Computed values

zinc-blende ZnS (F-43m), hydrogen interstitial defect, charge +1, C3v symmetry, atom: the defect's H, with 1 S as neighbours by r2SCAN -> Einstein frequency along the stiffest axis (all other atoms fixed) 2608 cm-1, Einstein wavenumber along the intermediate principal axis (all other atoms fixed) 367 cm-1, single-atom vibrational frequency in the softest direction with all other atoms frozen 366 cm-1